First-principles data

formula	space group	method	result
La3Ag4In4	Immm, No. 71	r2SCAN	shortest Ag–In bond length 2.81 angstrom; shortest La–Ag bond length 3.32 angstrom; shortest La–In bond length 3.34 angstrom
Na3NpSb2Se6	C2/m, No. 12	r2SCAN+rVV10	shortest Sb–Se bond length 2.89 angstrom; shortest Np–Se bond length 2.93 angstrom; shortest Na–Se bond length 2.96 angstrom
Pu2Br5	P2_1/m, No. 11	r2SCAN+rVV10	shortest Pu–Br bond length 2.93 angstrom
Ca2PdPtZn	Imm2	r2SCAN	shortest Pt–Zn bond length 2.56 angstrom; shortest Pd–Zn bond length 2.59 angstrom; shortest Ca–Pd bond length 3.01 angstrom
BaSr3Cl8	I4/mmm	r2SCAN+rVV10	shortest Sr–Cl bond length 3.02 angstrom; shortest Ba–Cl bond length 3.12 angstrom
Rb4LaNp3O12	Im-3m	r2SCAN	shortest Np–O bond length 1.98 angstrom; shortest La–O bond length 2.38 angstrom; shortest Rb–O bond length 3.08 angstrom
SiBr2Cl2	C2/c	r2SCAN+rVV10	shortest Si–Cl bond length 2.03 angstrom; shortest Si–Br bond length 2.19 angstrom
SmP3O9	C2221	r2SCAN	shortest P–O bond length 1.48 angstrom; shortest Sm–O bond length 2.34 angstrom
Cs2KVF6	R-3m, No. 166	r2SCAN+U	shortest V–F bond length 1.95 angstrom; shortest K–F bond length 2.57 angstrom; shortest Cs–F bond length 3.21 angstrom
Ce2NdY3N6	C2/m, No. 12	r2SCAN	shortest Y–N bond length 2.44 angstrom; shortest Ce–N bond length 2.50 angstrom; shortest Nd–N bond length 2.55 angstrom
Sc6FeZn5	Immm, No. 71	r2SCAN	shortest Sc–Fe bond length 2.78 angstrom; shortest Sc–Zn bond length 2.83 angstrom
Cr3RuN	Pm-3m, No. 221	r2SCAN	shortest Cr–N bond length 1.95 angstrom; shortest Cr–Ru bond length 2.75 angstrom
Y2MgNi2	Immm, No. 71	r2SCAN	NN Ni–Ni separation 2.37 angstrom; shortest Mg–Ni bond length 2.72 angstrom; shortest Y–Ni bond length 2.88 angstrom
Rb2YPuO4	P2/m, No. 10	r2SCAN	shortest Y–O bond length 2.32 angstrom; shortest Pu–O bond length 2.38 angstrom; shortest Rb–O bond length 2.91 angstrom
Zn2SiF8	C2/m	r2SCAN	shortest Si–F bond length 1.69 angstrom; shortest Zn–F bond length 1.96 angstrom
C12H12FeO6	P2_1/c, No. 14	r2SCAN+rVV10	shortest H–O bond length 0.97 angstrom; shortest H–C bond length 1.08 angstrom; shortest C–O bond length 1.27 angstrom; NN C–C separation 1.35 angstrom; shortest Fe–O bond length 2.06 angstrom
RbNaIn2Br4	P2/m, No. 10	r2SCAN+rVV10	shortest Na–Br bond length 3.07 angstrom; shortest In–Br bond length 3.23 angstrom; shortest Rb–Br bond length 3.29 angstrom
PdPt3Ga2	Pmc21	r2SCAN	shortest Pt–Ga bond length 2.54 angstrom; shortest Pd–Ga bond length 2.58 angstrom
CaPt2Cu3	P6/mmm, No. 191	r2SCAN	NN Cu–Cu separation 2.57 angstrom; shortest Pt–Cu bond length 2.57 angstrom; shortest Ca–Pt bond length 2.97 angstrom
Pb5MgTi2Nb2O15	Cm, No. 8	r2SCAN	shortest Ti–O bond length 1.77 angstrom; shortest Nb–O bond length 1.83 angstrom; shortest Mg–O bond length 2.04 angstrom; shortest Pb–O bond length 2.41 angstrom
Ca6Pd2Sn	Immm, No. 71	r2SCAN	NN Pd–Pd separation 2.76 angstrom; shortest Ca–Pd bond length 2.90 angstrom; shortest Ca–Sn bond length 3.27 angstrom
HfZr4	Imma, No. 74	r2SCAN	NN Zr–Zr separation 2.84 angstrom; shortest Hf–Zr bond length 3.08 angstrom
V3Mo2Cr	Cmmm, No. 65	r2SCAN	shortest V–Cr bond length 2.51 angstrom; shortest V–Mo bond length 2.54 angstrom; NN Mo–Mo separation 2.65 angstrom
Tl2(SH)Cl	P2_1/m, No. 11	r2SCAN+rVV10	shortest H–S bond length 1.35 angstrom; shortest Tl–Cl bond length 2.93 angstrom; shortest Tl–S bond length 3.09 angstrom